Calculated properties

UCuSb2 (space group P4/nmm), (101) slab, film 11.7 angstroms in thickness by PBEsol -> DOS near E_F (about ±0.2 eV) 2.000 states/eV per atom, spin polarization P close to the Fermi level 82.39 %, max. atomic spin moment m_s 2.213 μ_B
Co2Pd2Ni (space group R3m) by HSE06 -> calculated E_gap 0.0 eV
AgSO4 (space group I-4) by r²SCAN -> DOS near E_F (about ±0.2 eV) 0.610 states/eV per atom
Y2SnTe4 (space group C2/m) by HSE06 -> calculated minimum direct energy gap 1.512 eV, hole eff. mass (directional harmonic avg.) 0.527 mₑ
Ti6GaN (space group R-3), (11-20) slab, film 11.5 angstroms in thickness by HSE06 -> WF 3.7 eV
Ca2Ru3CoGe4 (space group P-4m2), neutral cobalt-on-ruthenium antisite defect (site 2 of 3), cell size N_atoms = 30 by SG4 -> DOS near E_F (about ±0.4 eV) 0.573 states/eV per atom
MnAu2Ag (space group I-4m2), (100) slab, film 4.0 angstroms in thickness by LDA -> specific surface energy 1.8 J/m^2
CdHgZnSe3 (space group Cm), (010) surface, 8.4 Å film by HSE06 -> specific surface energy 0.2 J/m^2
CdVO3 (space group Pnma) by PBEsol -> max. atomic spin moment m_s 0.742 μ_B
NbCr2S6 (space group C2/m) by rev-vdW-DF2 -> V/N 18 Å3/atom
FrGaS2 (space group C2/c) by HSE06 -> V/N 33 Å3/atom
Sc6IrCo5 (space group Cmmm), (010) surface, 6.6 Å film by r²SCAN -> WF 4.1 eV
ordered CuIn1.5Ga0.5Te4 (space group F222) by mBEEF (remark: doubtful: it includes the strain energy of another functional's geometry) -> formation energy per atom -0.3 eV atom⁻¹
Zr6VGa2 (space group P-62m) by MACE-MPA-0 (machine-learned potential) -> formation energy per atom -0.3 eV atom⁻¹
ScCoTiSi2 (space group C2/m), (010) slab, film 7.7 angstroms in thickness by HSE06 (remark: doubtful: it includes the strain energy of another functional's geometry) -> specific surface energy 2.4 J/m^2
RaAgSF (space group P4/nmm), (100) slab, film 4.3 angstroms in thickness by r²SCAN -> calculated minimum direct energy gap 1.521 eV